{"formula": "trigonal InSc3Al2N6", "sg": "P3m1", "case": "using the InGa3Al2N6 cell parameters", "xc": "GGA-PBEsol", "hole effective mass mh* harmonically averaged over directions [m₀]": 0.848}
{"formula": "trigonal YScGaN3", "sg": "P3m1", "case": "+2% uniaxial deformation along [11-20], cell otherwise fixed", "xc": "GGA-PBEsol", "hole effective mass mh* harmonically averaged over directions [m₀]": 0.606, "strain energy Es [meV atom⁻¹]": 4.681, "stress along the uniaxial loading direction (positive for tension) [GPa]": 6.486}
{"formula": "monoclinic RbAgAu6S4", "sg": "Cm", "xc": "GGA-PBE", "hole effective mass mh* harmonically averaged over directions [m₀]": 1.839}
{"formula": "tetragonal Sr2PbTi3O9", "sg": "P4/mmm", "case": "-1% (001) biaxial strain", "xc": "r²SCAN", "remark": "doubtful", "hole effective mass mh* harmonically averaged over directions [m₀]": 1.389}
{"formula": "Be3CdO4", "sg": "I-42m", "case": "on the lattice of Be3MgO4", "xc": "GGA-PBE", "remark": "doubtful", "hole effective mass mh* harmonically averaged over directions [m₀]": 1.108}
{"formula": "Cd2BeS3", "sg": "P3m1", "xc": "vdW-DF-cx", "hole effective mass mh* harmonically averaged over directions [m₀]": 0.403}
{"formula": "tetragonal Sr2MgPb2O7", "sg": "P-421m", "xc": "GGA-PBEsol", "remark": "doubtful", "hole effective mass mh* harmonically averaged over directions [m₀]": 1.176}
{"formula": "PbFCl-type SrFCl", "xc": "r²SCAN", "hole effective mass mh* harmonically averaged over directions [m₀]": 1.627}
{"formula": "hexagonal MoCrS4", "sg": "P-6m2", "xc": "r2SCAN+rVV10", "remark": "doubtful: the gap is so narrow that the bands may be inverted", "hole effective mass mh* harmonically averaged over directions [m₀]": 1.129}
{"formula": "monoclinic ordered Hf0.5Zr0.5Se1.5S1.5", "sg": "Pm", "xc": "PBE+D3(BJ)", "remark": "doubtful: the gap is so narrow that the bands may be inverted", "hole effective mass mh* harmonically averaged over directions [m₀]": 0.537}
{"formula": "GaBP2", "sg": "P3m1", "xc": "SCAN", "hole effective mass mh* harmonically averaged over directions [m₀]": 0.321}
{"formula": "GaAl2Sb2As", "sg": "Cm", "xc": "PBE+D3(BJ)", "hole effective mass mh* harmonically averaged over directions [m₀]": 0.136}
{"formula": "orthorhombic ordered In0.2Ga0.4Al0.4P", "sg": "Imm2", "case": "-2.4% (010) biaxial strain", "xc": "vdW-DF-cx", "hole effective mass mh* harmonically averaged over directions [m₀]": 0.265, "strain energy Es [meV atom⁻¹]": 12.80, "mean in-plane stress σ∥ (positive = tensile) [GPa]": -3.975}
{"formula": "hexagonal GaS", "sg": "P63mc", "xc": "r2SCAN+rVV10", "hole effective mass mh* harmonically averaged over directions [m₀]": 0.426}
{"formula": "rhombohedral ordered Ge1.5Si1.5N4", "sg": "R-3m", "case": "+1% (0001) biaxial strain", "xc": "GGA-PBE", "hole effective mass mh* harmonically averaged over directions [m₀]": 0.846, "strain energy Es [meV atom⁻¹]": 3.318, "mean in-plane stress σ∥ (positive = tensile) [GPa]": 6.285}
{"formula": "Bi2Te2Se", "case": "isolated sheet", "xc": "WC", "hole effective mass mh* harmonically averaged over directions [m₀]": 0.491}